Simulation summary

At the GGA-PBEsol level, In<sub>2</sub>Ga<sub>5</sub>Sb<sub>4</sub>As<sub>3</sub> [Cm, no. 8] shows a cell volume per atom of 27.5 Å³/atom.
At the r²SCAN-L level, rock-salt LaS [Fm-3m] shows a density of states within about 0.4 eV of the Fermi energy of 0.560 states/eV per atom.
At the r²SCAN level, Ta<sub>6</sub>NiPt<sub>3</sub> [Amm2, no. 38] shows a density of states within about 0.4 eV of the Fermi energy of 0.748 states/eV per atom, a highest phonon frequency at q = 0 for the cell used in the calculation of 181.8 cm-1 and an energy of mixing ΔE<sub>mix</sub> (reference states: Ta<sub>3</sub>Ni<sub>2</sub> and Ta<sub>3</sub>Pt<sub>2</sub>, both in space group I4/mmm) of 1.868 meV/atom.
At the HSE level, MoWO4 [P4/mmm] (remark: doubtful: the cell and its end members may not have kept one structure) shows an energy of mixing ΔE<sub>mix</sub> (reference states: MoO<sub>2</sub> and WO<sub>2</sub>, both in space group Fm-3m) of -231.0 meV/atom.